First-principles data

Within DFT (LDA), polar orthorhombic (Pca21) Hf0.5Zr0.5O2 with Sc on 12.5% of the cation sites and Ta on 12.5% of the cation sites (stress-free, one quasi-random Hf12Zr12Sc4Ta4O64 cell, uniform polarization reversal through the tetragonal structure) (remark: the same calculation in r2SCAN+rVV10 missed its lab check; real films switch at far lower fields) is found to have an intrinsic coercive field from the path's steepest slope (forward) of 15.3 MV/cm and an intrinsic coercive field from the path's steepest slope (backward) of 17.2 MV/cm. Within r²SCAN-D4/SMD//B3LYP-D4, Hf–O bond cleavage in Hf(OH)2F-OHf(OH)3 (a cluster model of HfO2) by H2O2 in aqueous solution with the reagent's O–O bond left intact (3 further explicit waters, etchant at 1 mol/L, an alternative to the lowest path found, a path on which the metal first binds the new group) (remark: this method missed its lab check; rough, as a constrained structure stands in for a saddle; the metal has fewer neighbors than in many solids, so may react far more easily than its film; the metal may hold too few waters; ωB97M-V's barriers on metals are below measured ones; forms with a further bridge, which can be much lower, were left out) is found to have a Gibbs energy barrier at 25 °C (largest rise from the reactants or any minimum reached first) of 49.2 kJ/mol. wurtzite-type GaN with lanthanum substituted on 16.7% of the cation sites (stress-free, one quasi-random Ga40La8N48 cell, uniform polarization reversal through the layered hexagonal structure) was studied in DFT (LDA) (remark: the same calculation in r2SCAN+rVV10 missed its lab check; real films switch at far lower fields), where its intrinsic coercive field from the path's steepest slope (forward) equals 32.9 MV/cm and its intrinsic coercive field from the path's steepest slope (backward) equals 31.8 MV/cm. The reaction Ru(tmm)(CO)3 → Ru(tmm)(CO)2* + CO (Ru(tmm)(CO)3 = tricarbonyl(trimethylenemethane)ruthenium) at a full inhibitor layer of acetic acid (bound by AcOH + OH* → C2H3O2* + H2O; 5.6 per nm²) on Cu2O(100) surface bearing 5.6 bridging OH groups per nm², representing the native oxide of copper (1.43 nm² cell, gas at 10 Pa) was studied in transition-state theory on rev-vdW-DF2//r²SCAN+rVV10 (remark: not checked against measurements; a surface atom is drawn up, over an unknown barrier; from a constrained structure, not a true saddle; its electronic state is in doubt; with estimated vibrations), where its log10 of the rate constant of the reaction from the adsorbed state in s⁻¹ (250 °C) equals -29.4. Within r²SCAN+rVV10, the reaction Si-O + HF → Si-F + H-O of one molecule with one Si-O bond in low-density SiO2 glass (at one 1.62 Å bond picked for a low transition state, with the attacked Si bonded to 4 O, and the leaving O to 2 Si at an angle of 129° to the bond, with the molecule beside it, before it reacts) (remark: the glass is a bond-switching model) is found to have a distance from the attacked Si to the leaving O of 1.62 Å, a distance from the attacked Si to the molecule's F of 3.49 Å, a distance from the molecule's F to the transferred H of 0.94 Å and a distance from the leaving O to the transferred H of 3.62 Å. Within BEEF-vdW on rev-vdW-DF2 geometries, an ordered monolayer of the carboxylic acid C5H10O2 (R-COOH → RCOO* + ½ H2, R = butyl) on clean (100) facet of TiN (3.2 molecules per nm², 2 per cell) (remark: not checked against measurements) is found to have a reaction energy per molecule (from the uncoated surface and the gas, negative if favourable) of -2.27 eV and a work function of the uncoated surface of 3.15 eV. Within r²SCAN ΔSCF on r²SCAN+rVV10 geometries, a C atom (bonded to 2 O and C) of intact adsorbed acetic acid on hydroxyl-covered monoclinic HfO2(-111) with OH densities of 2.3 nm⁻² (terminal) and 2.3 nm⁻² (bridging) (coverage 0.76 per nm²) (remark: its lab check passed, but had no case like this; at best metastable, as a reacted form is lower; less sure, as electrons probably drifted into a level that the hole pulls down) is found to have a core-level C 1s binding energy (from the vacuum level of the adsorbate-free surface, calibrated to one measured line) of 294.32 eV. Within RPBE, Ge_Co at an edge ⟨a⟩ dislocation with a prismatic glide plane in Co (cobalt) (P63/mmc) (Burgers vector 1/3⟨11-20⟩, line along [0001], glide plane (1-100), one defect per 8.2 Å of line) is found to have a distance from Ge to its nearest atom (at the core) of 2.33 Å, a Löwdin charge of Ge (at the core) of -0.83 e, a Hirshfeld moment of Ge (at the core) of 0.10 μB, a distance of its best site from the core's centre of 2.1 Å and an excess Voronoi volume of its best site in the clean core of 7.2 %. interfacial Co at coincident Cu(111)/Ti(0001) (one solute atom per 0.66 nm², matched at 4:3 surface cells, rotated by 30°, Ti strained by -0.6% and -0.6%) was studied in DFT (r2SCAN) (remark: not checked against measurements; an idealized interface, with no sites tried inside the Ti; the conductor would break within itself first), where its free-surface segregation energy from a substitutional site in bulk Cu (negative if bound) (solute on the Cu fracture surface) equals 0.01 eV. An O atom (neighbours Ga at 1.81 Å (which has 4 O), In at 2.06 Å (6 O), In at 2.30 Å (6 O); 2.9 Å from the defect) at an O vacancy (charge 0; the missing O was bonded to 1 In and 2 Ga; nearest metals Ga at 1.6 Å, In at 2.2 Å, Ga at 3.1 Å, Ga at 3.7 Å and In at 3.8 Å) in amorphous indium gallium oxide with an atomic In:Ga ratio of 1:1 was studied in DFT (r2SCAN) (remark: not checked against measurements; a learned potential made the glass; with the core hole its sign may differ), where its initial-state O 1s binding-energy shift (relative to its element's mean in the defect-free film) equals 0.07 eV and its initial-state O 1s binding-energy shift (relative to the same atom without the defect) equals 0.35 eV. Within HSE06+rVV10 on r²SCAN+rVV10 geometries, one Zr atom on free-standing graphene with a trivacancy (remark: the same calculation in r2SCAN+rVV10 missed its lab check) is found to have a binding energy (at its deepest site, against the free atom, positive if bound) of 9.51 eV, an energy relative to the free atom (at the transition state for passing through) of -9.51 eV, an energy relative to an adatom on the pristine sheet (at its deepest site) of -7.50 eV and an energy relative to an adatom on the pristine sheet (at the transition state for passing through) of -7.50 eV. the first transition state in the aqueous cleavage of the Si-O bond of Si(OH)2F-OSiH3 (a cluster model of SiO2) by H2O2 (keeping its O-O bond) (3 further explicit waters, etchant at 1 mol/L, associative path; at this point: Si-O forms and H transfer) was studied in B3LYP-D4/C-PCM, where its Si-O distance (bond to the leaving group) equals 1.640 Å, its magnitude of the imaginary frequency equals 392 cm-1, its Si-O distance (forming bond) equals 1.949 Å and its angle between the forming bond and the bond to the leaving group equals 83 degrees. An O atom (of a hydroxyl; neighbours In at 2.24 Å (which has 6 O), In at 2.31 Å (5 O), In at 2.33 Å (6 O); H at 0.982 Å; 0.98 Å from the defect) at interstitial H (charge -1; as a hydroxyl; nearest metals In at 2.4 Å, In at 2.6 Å, In at 2.6 Å, Ga at 2.7 Å and In at 3.0 Å) in amorphous InGaZnO_x (In/Ga/Zn molar ratio 5/1/3) was studied in HSE06 ΔSCF on r²SCAN geometries (remark: a learned potential made the glass; the structure isn't a minimum in HSE06; it may ionize in a larger cell; metals trap two of the electrons, and in HSE06 such forms are almost never as stable as charge +1; without the cell's charged background, about 0.2 eV higher per unit of positive charge), where its core-level O 1s binding-energy shift (relative to its element's mean in the defect-free film) equals 1.05 eV. An O atom (bonded to 1 In, 1 Ga and 1 Zn; 3.10 Å from the defect) at interstitial H (charge +1; as a hydroxyl; nearest metals In at 2.6 Å, In at 2.7 Å, Ga at 3.0 Å, Ga at 3.1 Å and Zn at 3.1 Å) in a-InGaZnO4 at a low density of 5.24 g/cm³ was studied in LAK on r²SCAN geometries (remark: such values missed their lab check; a learned potential made the glass), where its quadrupole coupling C_Q of ¹⁷O equals 5.71 MHz. Within DLPNO-CCSD(T)/CBS//B3LYP-D4 plus ωB97M-V/SMD solvation, the aqueous cleavage of the Si-N bond of Si(OH)3-NH2 (a cluster model of silicon nitride) by F⁻ (2 further explicit waters, etchant at 1 mol/L, associative path) (remark: this method missed its lab check) is found to have a Gibbs energy of the fourth transition state relative to the separated reactants (Si-N breaks, 25 °C) of 8.7 kJ/mol and a Gibbs energy of the product complex relative to the separated reactants (25 °C) of -22.6 kJ/mol. A surface Si atom (bonded to 4 Ni and Si, and to N of the adsorbate; 0.1 Å above the adsorbate-free surface's top heavy atom) beside intact adsorbed SiH(NMe2)3 on clean NiSi(010) (Pnma setting, b the shortest axis) (coverage 0.89 per nm²) was studied in r²SCAN ΔSCF on r²SCAN+rVV10 geometries (remark: its lab check passed, but had no case like this; the thin slab distorts; the surface is metastable, as it has a lower form; at best metastable, as a reacted form is lower), where its core-level Si 2p3/2 binding energy (from the Fermi level, calibrated to one measured line) equals 100.07 eV, its core-level Si 2p3/2 binding-energy shift (relative to the substrate's own line) equals 0.50 eV, its initial-state part of the Si 2p3/2 shift (relative to the substrate's own line) equals 0.39 eV and its final-state (screening) part of the Si 2p3/2 shift (relative to the substrate's own line) equals 0.11 eV.